DFT results

We ran PBEsol on Cu6InBi (Pmm2) (+3.6% biaxial strain in the (001) plane) and found that its density of states within about 0.2 eV of the Fermi level is 0.300 states/eV per atom.

When ordered In0.25Al0.5Ga0.25P0.25As0.75 (No. 6) is calculated with RPBE (remark: doubtful), the hole mass (harmonic mean over directions) is 0.200 m_e.

When AgCuAl2 (Cm) is calculated with PBE (remark: without LO-TO splitting), the top optical phonon is 308 cm-1.

When ordered AlSe0.75S0.25 (No. 156) (under biaxial strain of +1.6% in the (0001) plane) is calculated with GW (G0W0 from PBE), the calculated band gap is 2.02 eV.